compound; symmetry; functional; result
YBiSc2S6; R3, No. 146; HSE; "theoretical min. direct gap 2.73 eV; theoretical fundamental gap including spin–orbit effects 2.13 eV; calculated density 4.12 g/cc"
kyanite-type Al2GeO5; P-1, No. 2; HSE; theoretical min. direct gap 6.12 eV